DFT (LDA) predicts that a (110)-oriented surface of intermetallic MnFe (space group Pm-3m) (5.8 Å film) (remark: doubtful) has a mean distance to the nearest neighbour of 2.310 Å, a distance between the film's outermost nuclei of 4.035 Å and a shortest distance between two atoms of 2.237 Å.

DFT (PBE) predicts that the (0001) surface of ilmenite-type LiTaO3 (space group R-3) (19.3 Å film) has a mean distance to the nearest neighbour of 1.956 Å, a distance between the film's outermost nuclei of 17.50 Å and a shortest distance between two atoms of 1.915 Å.

DFT (PBEsol) gives a (10-10)-oriented surface of ZrN (zirconium nitride) (space group P63/mmc) (5.5 Å film) a mean distance to the nearest neighbour of 2.189 Å, a distance between the film's outermost nuclei of 3.928 Å and a shortest distance between two atoms of 2.167 Å.

DFT (PBEsol) predicts that a (11-20)-oriented surface of 6R-calcium disilicide (7.7 Å film) has a mean distance to the nearest neighbour of 2.508 Å, a distance between the film's outermost nuclei of 6.296 Å and a shortest distance between two atoms of 2.275 Å.

DFT (PBE) predicts that a (11-20)-oriented film of TaN (tantalum nitride) (about 7 Å thick, with Nb for the outermost Ta) has a mean distance to the nearest neighbour of 2.154 Å, a height between the outermost atoms of 5.734 Å and a distance from a replaced site to the nearest atom of the rest of the film of 2.071 Å.

DFT (PBEsol) gives a (111)-oriented surface of bcc tungsten (10.9 Å film) a mean distance to the nearest neighbour of 2.602 Å, a distance between the film's outermost nuclei of 9.491 Å and a shortest distance between two atoms of 2.487 Å.

PBE+D3(BJ) gives an isolated sheet of InSbSe3 (space group R3m) (2 layers) a mean distance to the nearest neighbour of 2.766 Å, a height between the outermost atoms of 15.84 Å and a mean spacing of the layers of 9.274 Å.

DFT (PBEsol) predicts that a (001)-oriented film of scandium indium nitride Sc2InN3 (about 10 Å thick ({110} on the underlying cubic axes), with Y for the outermost Sc) has a mean distance to the nearest neighbour of 2.205 Å, a height between the outermost atoms of 8.135 Å and a distance from a replaced site to the nearest atom of the rest of the film of 2.245 Å.

DFT (PBEsol) gives a (11-20)-oriented surface of cobalt nickel silicide CoNiSi4 (space group R-3m) (5.7 Å film) a mean distance to the nearest neighbour of 2.296 Å, a distance between the film's outermost nuclei of 3.831 Å and a shortest distance between two atoms of 2.279 Å.

PBE+D3(BJ) gives a sheet of GeScSbSe4 (space group R3m) (1 layer) a mean distance to the nearest neighbour of 2.673 Å, a height between the outermost atoms of 9.896 Å and a lattice constant a of 3.868 Å.

DFT (PBE) predicts that a (001)-oriented surface of chromium telluride Cr3Te4 (space group C2/m) (18.4 Å film) has a mean distance to the nearest neighbour of 2.700 Å, a distance between the film's outermost nuclei of 17.60 Å and a shortest distance between two atoms of 2.577 Å.

DFT (PBEsol) predicts that a (111)-oriented surface of NiSi2 (nickel disilicide) (space group Fm-3m) (6.2 Å film) has a mean distance to the nearest neighbour of 2.305 Å, a distance between the film's outermost nuclei of 4.387 Å and a shortest distance between two atoms of 2.302 Å.

DFT (PBEsol) predicts that a (10-10)-oriented surface of wurtzite zinc telluride (3.7 Å film) has a mean distance to the nearest neighbour of 2.568 Å, a distance between the film's outermost nuclei of 1.906 Å and a shortest distance between two atoms of 2.568 Å.

DFT (LDA) gives the (110) surface of rock-salt HfC (space group Fm-3m) (9.7 Å film) a mean distance to the nearest neighbour of 2.200 Å, a distance between the film's outermost nuclei of 7.935 Å and a shortest distance between two atoms of 2.148 Å.

DFT (PBEsol) predicts that a (110) film of HgSe (about 9 Å thick, with S for the outermost Se) has a mean distance to the nearest neighbour of 2.525 Å, a height between the outermost atoms of 6.579 Å and a distance from a replaced site to the nearest atom of the rest of the film of 2.491 Å.

DFT (PBEsol) gives a (111)-oriented surface of L12 FeNi3 (space group Pm-3m) (4.0 Å film) a mean distance to the nearest neighbour of 2.385 Å, a distance between the film's outermost nuclei of 1.951 Å and a shortest distance between two atoms of 2.385 Å.

DFT (PBE) predicts that the (110) surface of zinc-blende CdTe (space group F-43m) (4.7 Å film) has a mean distance to the nearest neighbour of 2.774 Å, a distance between the film's outermost nuclei of 2.829 Å and a shortest distance between two atoms of 2.774 Å.

DFT (PBE) gives the (110) surface of NbFeSb (space group F-43m) (10.5 Å film) (remark: doubtful) a mean distance to the nearest neighbour of 2.486 Å, a distance between the film's outermost nuclei of 8.792 Å and a shortest distance between two atoms of 2.376 Å.

DFT (PBEsol) predicts that a (001)-oriented surface of intermetallic Ir2Pd3 (space group Immm) (20.3 Å film) has a mean distance to the nearest neighbour of 2.668 Å, a distance between the film's outermost nuclei of 18.82 Å and a shortest distance between two atoms of 2.631 Å.

DFT (PBEsol) predicts that a (110)-oriented surface of full-Heusler Co2ZrGa (6.3 Å film) has a mean distance to the nearest neighbour of 2.492 Å, a distance between the film's outermost nuclei of 4.366 Å and a shortest distance between two atoms of 2.413 Å.

DFT (PBEsol) gives a (11-20)-oriented surface of hafnium zirconium selenide HfZrSe4 (space group R-3m) (7.4 Å film) a mean distance to the nearest neighbour of 2.623 Å, a distance between the film's outermost nuclei of 5.329 Å and a shortest distance between two atoms of 2.599 Å.

r2SCAN+D3(BJ) predicts that an isolated sheet of SnF4 (tin(IV) fluoride) (space group I4/mmm) (1 layer) has a mean distance to the nearest neighbour of 1.942 Å, a height between the outermost atoms of 3.740 Å and a lattice constant a of 4.097 Å.

DFT (PBEsol) gives a (111)-oriented surface of L12 ScIr3 (4.5 Å film) a mean distance to the nearest neighbour of 2.645 Å, a distance between the film's outermost nuclei of 2.720 Å and a shortest distance between two atoms of 2.600 Å.

DFT (PBEsol) gives a (11-20)-oriented surface of CoZnAsBr (space group R3m) (5.3 Å film) a mean distance to the nearest neighbour of 2.310 Å, a distance between the film's outermost nuclei of 5.157 Å and a shortest distance between two atoms of 2.191 Å.

DFT (r2SCAN) gives a (001)-oriented surface of intermetallic CoNiAl2 (space group P21) (13.7 Å film) a mean distance to the nearest neighbour of 2.367 Å, a distance between the film's outermost nuclei of 12.87 Å and a shortest distance between two atoms of 2.327 Å.

DFT (PBE) predicts that the (100) surface of RhCuAl4 (space group I422) (9.0 Å film) has a mean distance to the nearest neighbour of 2.496 Å, a distance between the film's outermost nuclei of 7.638 Å and a shortest distance between two atoms of 2.455 Å.

DFT (PBEsol) gives a (11-20)-oriented surface of CuGa2SiN4 (space group P-6m2) (6.4 Å film) a mean distance to the nearest neighbour of 1.835 Å, a distance between the film's outermost nuclei of 5.290 Å and a shortest distance between two atoms of 1.684 Å.

DFT (PBEsol) predicts that a (100)-oriented surface of tantalum tungsten oxide TaWO4 (space group Cmmm) (3.5 Å film) has a mean distance to the nearest neighbour of 1.955 Å, a distance between the film's outermost nuclei of 2.681 Å and a shortest distance between two atoms of 1.923 Å.

DFT (PBE) gives a (010)-oriented surface of cadmium mercury zinc telluride CdHgZnTe3 (space group Imm2) (11.4 Å film) a mean distance to the nearest neighbour of 2.744 Å, a distance between the film's outermost nuclei of 9.669 Å and a shortest distance between two atoms of 2.622 Å.

DFT (PBEsol) gives the (11-20) surface of LaYAl6 (space group P-6m2) (6.4 Å film) a mean distance to the nearest neighbour of 2.808 Å, a distance between the film's outermost nuclei of 5.844 Å and a shortest distance between two atoms of 2.720 Å.

DFT (PBEsol) gives the (10-10) surface of wurtzite ZnSe (space group P63mc) (10.3 Å film) a mean distance to the nearest neighbour of 2.390 Å, a distance between the film's outermost nuclei of 8.468 Å and a shortest distance between two atoms of 2.324 Å.

DFT (LDA) predicts that a (110)-oriented film of ZnGeAs2 (zinc germanium arsenide) (about 8 Å thick, with Bi for the outermost As) has a mean distance to the nearest neighbour of 2.417 Å, a height between the outermost atoms of 7.401 Å and a distance from a replaced site to the nearest atom of the rest of the film of 2.584 Å.